Calculated properties

With r2SCAN+rVV10, we obtain for half-Heusler LaPdBi a mean on-site force constant Φii of La of 116 N/m, a mean on-site force constant Φii of Pd of 53 N/m and a mean on-site force constant Φii of Bi of 101 N/m.
Calculations on Sr₂ZnAs₂ in Ibam with r2SCAN+rVV10 yield a mean on-site force constant Φii of Sr of 69 N/m, a mean on-site force constant Φii of Zn of 92 N/m and a mean on-site force constant Φii of As of 90 N/m.